Within harmonic transition-state theory on RPBE//rev-vdW-DF2, the surface reaction SiH3Cl(ads) → SiH3(ads) + Cl(ads) on Ni/Si-terminated NiSi(111) with 2.6 Si adatoms per nm² (cell cross-section 1.16 nm^2) (remark: the path may rise further; only an estimate, as no saddle converged) is found to have a common logarithm of the rate constant of the back reaction in s⁻¹ per site, at 300 °C and unit coverages of -2.1 and a log10 of the probability of reaction per surface impingement from the gas at 300 °C of -12.4. Within harmonic transition-state theory on optB88-vdW//rev-vdW-DF2, Ni(111): cyclo[C(CH2CH3)CH2CH2CH2CH]* → cyclo[C(CH2CH3)CH2CH2CHCH]* + H* (remark: the same calculation in rev-vdW-DF2 missed its lab check on barriers) is found to have a log₁₀ of the forward rate constant kf (s⁻¹) at 200 °C of 9.9, a log₁₀ of the forward rate constant kf (s⁻¹) at 300 °C of 10.5, a log₁₀ of the forward rate constant kf (s⁻¹) at 400 °C of 10.9, a common logarithm of the rate constant of the back reaction in s⁻¹ per site, at 300 °C and unit coverages of 7.3 and a log10 of the probability of reaction per surface impingement from the gas at 300 °C of 0.0. Within r2SCAN+rVV10, Cu adatom on free-standing 1H-MoS2 monolayer with a MoS_3 vacancy cut from the upper face, one Mo removed with three of its S neighbours (adsorbed from above) is found to have a QTAIM charge of Cu of 0.38 e, a Hirshfeld-partitioned spin magnetization on Cu of 0.04 μB, a total magnetization of 1 μB, a minimum Cu–S separation of 2.16 Å and a minimum Cu–Mo separation of 2.76 Å. Within scalar-relativistic r2SCAN, the Al–Rh pair (neutral atoms, isolated) (lowest unrestricted SCF solution located) is found to have a N↑ − N↓ at 1.1 Å separation of 0.00, a N↑ − N↓ at 1.2 Å separation of 0.00, a N↑ − N↓ at 1.3 Å separation of 0.00, a N↑ − N↓ at 1.4 Å separation of 0.00, a N↑ − N↓ at 1.5 Å separation of 0.00 and a N↑ − N↓ at 1.6 Å separation of 0.00. the junction with 4 atomic layers of NaCl-type TaC(001) sandwiched between bcc Mo(110) electrodes (stack listed bottom to top, 7:5:7 surface unit cells, maximum strain 0.8%, twist between close-packed rows of successive crystals 9° then 9°) was studied in PBEsol + Landauer transport (remark: the same calculation in r2SCAN missed its lab check on sharp joins of pure metals; an idealized interface), where its RA product equals 2.51 fΩ m², its ⟨R⟩, average electron reflection probability equals 75.0 % and its conductance per area from the Landauer formula equals 0.2984 ×10¹⁵ S/m². Within r2SCAN+rVV10, molybdenum (100) surface, bare before adsorption, with 7.6 × 10¹⁴ F atoms/cm² adsorbed (0.79 nm^2 surface supercell) (remark: r2SCAN+rVV10's magnetism here may be an artefact) is found to have a number of broken back bonds per cell of 0.0. Within r2SCAN+SOC, B2 TlMg in Pm-3m, #221 (DFT-r2SCAN optimised crystal structure) is found to have a resistivity–mean free path product, constant-λ approximation of 10.1 ×10⁻¹⁶ Ω m². Cl migration by the interstitial mechanism in Mo3Al in Pm-3n was studied in r2SCAN+rVV10 on rescaled r2SCAN geometries (remark: not checked against measurements), where its activation barrier for 3D migration neglecting zero-point vibrational energy equals 0.31 eV and its energy barrier to diffusion in 3D with zero-point vibrational energy from r2SCAN equals 0.30 eV. Within DFT-PBEsol, magnesium- and tantalum-codoped wurtzite AlN, with 16.7% and 8.33% of cation sites occupied, respectively ((0001) film, in-plane biaxial strain +1%, a single quasi-random Al36Mg8Ta4N48 configuration) (remark: the same calculation in r2SCAN+rVV10 missed its lab check) is found to have a thickness-extensional coupling factor squared, k_t² of 16.8 %. the gas-phase reaction [V(NCO)4]2 → 2 V(NCO)4 was studied in PBE0-D3(BJ) (remark: not checked against measurements; a ground state's spin is unsure), where its 298 K dissociation enthalpy equals 58.5 kJ mol⁻¹ and its entropy of reaction, ΔS_rxn (T = 298 K, P = 1 bar) equals 251 J/(mol K). PbCa in P4/mmm, #123 (DFT-r2SCAN optimised crystal structure) was studied in LAK + Boltzmann transport with a constant mean free path (remark: not checked against measurements; the lattice has imaginary phonons at 295 K in one or more functionals), where its orbital contribution to the transverse MR ratio (3-axis avg., B·λ = 100 T·nm) equals 1.3 %, its orbital contribution to the transverse MR ratio (3-axis avg., B·λ = 1000 T·nm) equals 29 %, its longitudinal orbital MR ratio [ρ(B) − ρ(0)]/ρ(0) at Bℓ = 100 T nm, three-axis mean equals 0.37 % and its longitudinal orbital MR ratio [ρ(B) − ρ(0)]/ρ(0) at Bℓ = 1000 T nm, three-axis mean equals 10 %. Within PBE0-D3(BJ), the gas-phase reaction PI3 + NH3 → PI2(NH2) + HI (remark: not checked against measurements) is found to have a ΔH(298 K) of reaction of 21.3 kJ mol⁻¹ and an entropy of reaction, ΔS_rxn (T = 298 K, P = 1 bar) of 11 J/(mol K). Within DFT (r2SCAN), an O atom (bonded to 2 In, 1 Ga and 1 Zn; 2.85 Å from the defect) at interstitial H (charge +1; as a hydroxyl; nearest metals Zn at 2.2 Å, Ga at 2.4 Å, In at 2.7 Å, Ga at 2.8 Å and In at 2.9 Å) in amorphous InGaZnO4 (remark: not checked against measurements; a learned potential made the glass; without the cell's charged background, about 0.2 eV higher per unit of positive charge; with the core hole its sign may differ) is found to have an initial-state O 1s core-level binding energy shift relative to the O average in the defect-free film of 0.53 eV and a change in the atom's initial-state O 1s binding energy on introducing the defect of 0.15 eV. Within DFT-PBEsol, diffusion of the Si vacancy in bulk NiSi2 (remark: the same calculation in r2SCAN missed its lab check) is found to have a diffusion barrier of 1.25 eV. the gas-phase reaction GeH3(tBu) → GeH4 + Me2C=CH2 was studied in CCSD(T)//PBE0-D3(BJ) (remark: not checked against measurements), where its ΔH‡ (298 K), one step equals 402.6 kJ mol⁻¹. the gas-phase dissociation FeS⁺ → Fe⁺ + S was studied in ωB97M-V//ωB97X-D3(BJ) (remark: not checked against measurements; a ground state's spin is unsure), where its dissociation energy at 0 K equals 2.93 eV.